| crystal | system | method | remark | Ir 4f7/2 core-level binding energy (CLBE, Fermi-level reference, aligned to one measured peak) [eV] | ΔEB(Ir 4f7/2) relative to the substrate line [eV] |
|---|---|---|---|---|---|
| Ir(111)-(2×2) with 0.25 ML of O in fcc sites | surface Ir atom (bonded to 9 Ir, and to C and Al of the adsorbate; 1.1 Å below the adsorbate-free surface's top heavy atom) beside reacted AlMe2Cl (split into CH3AlCl (on Ir and O) and CH3 (on O)), coverage 0.98 per nm² | PBEsol ΔSCF on r2SCAN+rVV10 geometries | its lab check passed, but had no case like this; other products may be lower | 60.45 | -0.36 |